Q: What does r²SCAN give for Ba4Au3Ge (Pmm2)?
A: The Ba 5p orbital occupancy per atom is 6.0, the band center ε_5p − EF of occupied Ba states is -14.22 eV, the Au 5d orbital occupancy per atom is 9.8, the band center ε_5d − EF of occupied Au states is -4.61 eV, the Ge 4s orbital occupancy per atom is 1.8 and the band center ε_4s − EF of occupied Ge states is -7.78 eV.

Q: What does r²SCAN give for YRuSb2 (P4/nmm)?
A: The Sb 5p orbital occupancy per atom is 3.4 and the band center ε_5p − EF of occupied Sb states is -3.40 eV.

Q: What does r²SCAN give for Rb3BiV2O8 (P-3m1)?
A: The Rb 4p orbital occupancy per atom is 6.0, the rubidium 4p band centre (filled states only, valence band top at zero) is -8.84 eV, the Bi 6s orbital occupancy per atom is 1.7, the bismuth 6s band centre (filled states only, valence band top at zero) is -7.34 eV, the Bi 6p orbital occupancy per atom is 1.2 and the bismuth 6p band centre (filled states only, valence band top at zero) is -3.84 eV.

Q: What does r²SCAN give for Y2Ni5Pt5 (Pmmm)?
A: The Y 4d orbital occupancy per atom is 2.0, the band center ε_4d − EF of occupied Y states is -3.09 eV, the Ni 3d orbital occupancy per atom is 8.8, the band center ε_3d − EF of occupied Ni states is -1.81 eV, the Pt 5d orbital occupancy per atom is 9.0 and the band center ε_5d − EF of occupied Pt states is -3.48 eV.

Q: What does r²SCAN give for Hf2NbGa2 (P4/mbm)?
A: The Hf 5d orbital occupancy per atom is 3.0, the band center ε_5d − EF of occupied Hf states is -1.71 eV, the Nb 4d orbital occupancy per atom is 4.1, the band center ε_4d − EF of occupied Nb states is -1.33 eV, the Ga 4s orbital occupancy per atom is 1.0 and the band center ε_4s − EF of occupied Ga states is -6.75 eV.

Task: estimate the r²SCAN result for SrIn2Sn (P21/m).
Answer: Sn 5p orbital occupancy per atom 3.0 and band center ε_5p − EF of occupied Sn states -3.07 eV

Q: What does r²SCAN give for MgZr5 (P4/mmm)?
A: The Zr 4d orbital occupancy per atom is 3.2 and the band center ε_4d − EF of occupied Zr states is -1.40 eV.

Q: What does r2SCAN+U+rVV10 give for Cs3RbV2Br9 (C2/m)?
A: The Br 4p orbital occupancy per atom is 5.6 and the bromine 4p band centre (filled states only, valence band top at zero) is -2.43 eV.